Compound  Space group  System  Method  Remark  Substitution energy [eV]
La₇Bi₂SbN₂  I4/mmm, No. 139  Fe-for-Bi substitution (FeBi), sublattice concentration 1/4  DFT (PBEsol)  -  4.1
CdAs2  I4122  Hf substituting for Cd, 1 in 8  rSCAN  doubtful: it includes the strain energy of another functional's geometry  0.9
Sn3O4  P21/c  Ru substituting for Sn (3-fold site), 1 in 12  MS-B86bl  doubtful: it includes the strain energy of another functional's geometry  4.1
Al  I4/mmm, No. 139  substitutional Pb impurity (PbAl), sublattice concentration 1/36  PET-MAD-S 1.6 (machine-learned potential)  -  1.5